Calculations on a Zn atom (bonded to 5 O; to 4 O without the defect; 3.89 Å from the defect) at interstitial H (charge -1; as H on metal; nearest metals Ga at 1.6 Å, Zn at 2.4 Å, Ga at 3.3 Å, Zn at 3.4 Å and Zn at 3.5 Å) in a-InGaZnO4 (low density, 4.75 g/cc) with LAK on r2SCAN geometries (remark: such values missed their lab check; a learned potential made the glass; usually not the lowest form at this charge) yield a ⁶⁷Zn quadrupolar coupling constant C_Q of 25.6 MHz.